DFT results

[r2SCAN+U] Sr3ZnCoO6 (P-1, #2): minimum cobalt–oxygen bond distance d_min = 1.89 Å, minimum zinc–oxygen bond distance d_min = 2.11 Å, minimum strontium–oxygen bond distance d_min = 2.50 Å
[r2SCAN+rVV10] Cs2AgHgCl5 (Cmc21, #36): number of electrons in occupied 3p states per Cl atom = 5.7, normalized first moment of the occupied Cl 3p projected density of states about the VBM = -2.02 eV
[r2SCAN+U] Sr3YbMn2O8 (Amm2, #38): average Bader charge of Sr = 1.59 e, average Bader charge of Yb = 2.00 e, average Bader charge of Mn = 1.92 e, average Bader charge of O = -1.32 e
[r2SCAN shifted to the HSE06 gap] CaLuAgS3 (C2/m, #12): refractive index n (λ → ∞) = 2.47, high-frequency relative permittivity = 6.10, refractive index n (λ = 589 nm) = 2.63, long-wavelength birefringence = 0.036, birefringence at 589 nm = 0.050, direct optical absorption onset E_onset at 1 μm⁻¹ = 2.68 eV
[r2SCAN+rVV10] Ba6Sb3O (Cmc21, #36): net magnetic moment μ = 0.1 μB/atom
[r2SCAN+rVV10] Sr4PbTe5 (I4/mmm, #139): effective mass of conduction electrons within the a–b plane = 0.15 m₀
[r2SCAN+rVV10] La6GeSe5 (C2/m, #12): DOS at EF = 0.44 per eV per atom
[r2SCAN+rVV10] C22H28F2O9 (C2, #5): V/N = 9 Å³ per atom
[r²SCAN] NaIn2F7 (Cmmm): formation enthalpy = -2.8 eV per atom
[r²SCAN] Ac3MoO6Cl3 (P63/m, #176): average Bader charge of Ac = 2.33 e, average Bader charge of Mo = 2.80 e, average Bader charge of O = -1.24 e, average Bader charge of Cl = -0.78 e
[r²SCAN] Sc4Co3Cu (P4/mmm, #123): net magnetic moment μ = 0.2 μB/atom
[r²SCAN] LaScPt2Zn2 (P-3m1, #164): shear modulus μ = 19.5 GPa, modulus of elasticity in tension = 55.0 GPa, Poisson's ratio = 0.41, density = 9.91 g/cm3, bulk modulus under hydrostatic loading = 96.7 GPa, Ranganathan–Ostoja-Starzewski anisotropy index = 0.78
[HSE] CsNa2CuO2 (I4/mmm, #139): calculated smallest valence-to-conduction band separation at the same k-point = 3.83 eV, bandgap calculated with spin–orbit coupling (SOC) = 3.50 eV
[r²SCAN] Sr2Pd3Cu (R-3m, #166): avg. Bader vol. (Sr) = 17.8 Å³, avg. Bader vol. (Pd) = 22.2 Å³, avg. Bader vol. (Cu) = 16.5 Å³
[r2SCAN+rVV10] ZrSe2I2 (C2/m, #12): energy above the convex hull = 0.0 meV/atom, atomization energy per atom = 3.89 eV per atom, density = 5.12 g/cm3, DFT+SOC formation energy = -1.027 eV per atom
[r²SCAN] HfCoIn (P-62m, #189): formation enthalpy = -0.3 eV per atom